Computed values

M-phase (P21/c) Hf₀.₅Zr₀.₅O₂ (100) film with 6 layers of metal ions and vacuum on both sides, Hf and Zr in alternate planes, with 2 NH3 taken up on each face per 27 Å² cell by r2SCAN+rVV10 (remark: not checked against measurements; sensitive to the arrangement of H) -> magnitude of the vacuum-level step across the film 0.01 eV, IP − IP_bare (each from the bulk valence band edge and averaged over both faces) -3.37 eV